* silver aluminum gallium oxide Ag2AlGaO4 [P-6m2, hexagonal], 2/2 SL: DFT-r2SCAN mass density 6.786 g/cc, mean NN distance 1.995 Å, lattice parameter along the a axis 2.935 Å, c lattice constant 24.69 Å, average distance between Al and its 6 nearest neighbours 1.938 Å, average distance between Ga and its 6 nearest neighbours 1.980 Å
* rubidium vanadium fluoride Rb2VF4 [I4/mmm, tetragonal]: DFT-PBEsol elastic Debye temperature θD 298.5 K
* Ta-Au compound TaAu5 [P2/m, monoclinic]: DFT-r2SCAN lattice parameter along the a axis 4.409 Å, lattice constant b 3.962 Å, c lattice constant 6.420 Å, mass density 18.37 g/cc, mean NN distance 2.788 Å, average distance between Ta and its 12 nearest neighbours 2.901 Å
* BaSbAsO6 [P312, trigonal]: DFT-PBEsol (remark: doubtful) directionally averaged hole effective mass (harmonic mean) 3.196 m_e
* Sr2H2BrI [P4mm]: r²SCAN+D3(BJ) directionally averaged hole effective mass (harmonic mean) 0.686 m_e
* Cd-Zn-Sn compound Cd3Zn2Sn [P4/mmm, tetragonal]: r²SCAN+SOC formation energy from the elements 0.14 eV per atom
* germanium carbide (GeC) [P-6m2, hexagonal], -2% biaxial strain parallel to (0001): GFN1-xTB (tight binding) strain energy per atom 12.28 meV atom⁻¹, average of the two in-plane principal stresses (tension taken as positive) -8.071 GPa
* strontium silver nitride Sr6AgN [C2/m, monoclinic]: MS-B86bl calculated band gap 0.00 eV